Calculated properties

DFT (r2SCAN) predicts that boundary diffusion of Al along the Σ5 (001) TGB in face-centered cubic Cu (remark: this method missed its lab check) has an E(substitutional Al) − E(most stable Al state there) of 0.00 eV and an energy of the Al–vacancy complex on Cu sites above the most stable Al configuration there of 0.54 eV. DFT (PBEsol) gives Al diffusion along the (11-23)[1-100] symmetric tilt grain boundary in hcp Ru (remark: the same calculation in r2SCAN missed its lab check) an E(substitutional Al) − E(most stable Al state there) of 0.00 eV, an energy of the Al–vacancy complex on Ru sites above the most stable Al configuration there of 1.70 eV and a ΔE_int for Al (interstitial or interstitialcy, relative to the most stable Al state there) of 1.76 eV. DFT (PBEsol) predicts that bulk diffusion of Al in fcc Rh (remark: the same calculation in r2SCAN missed its lab check) has an E(substitutional Al) − E(most stable Al state there) of 0.00 eV and an energy of the Al–vacancy complex on Rh sites above the most stable Al configuration there of 2.00 eV.